DFT results

Within DFT (PBEsol), a nanosheet of AmOI is found to have a lowest optical phonon at the zone centre (negative if imaginary) of 50.77 cm⁻¹.
Within r²SCAN+rVV10, C12H36Br2P4Tc (space group No. 121) is found to have a density of states within about 0.4 eV of the Fermi level of 0.051 states/eV per atom, a spin polarisation near the Fermi level of -99.31 % and a largest spin moment on one atom of 0.825 μB.
Within SCAN+rVV10, SiZr3SnO10 (space group R3m) is found to have a calculated band gap of 2.27 eV.
Al5TaTi4 (space group No. 123) was studied in DFT (PBEsol), where its energy of formation equals -0.38 eV/atom.
Within PBEsol+DMFT, Mn4CoNi3 (space group Fmm2) is found to have a largest lasting moment of a d shell in the paramagnet of 1.853 μB, a largest instantaneous moment of a d shell of 2.672 μB and a mass enhancement of the quasiparticles of 3.017.
Within LAK, delafossite CuAlO2 (space group R-3m) (-1% uniaxial strain along [0001]) is found to have an energy relative to the unstrained cell of 1.909 meV/atom and a uniaxial stress, positive in tension of -5.498 GPa.
Bi3InTe6 (space group R3m) was studied in r²SCAN+D3(BJ), where its energy of formation equals -0.29 eV/atom.
AlAuPtY3Mg3 (space group No. 174) was studied in MACE-MPA-0 (machine-learned potential), where its bulk modulus equals 65 GPa.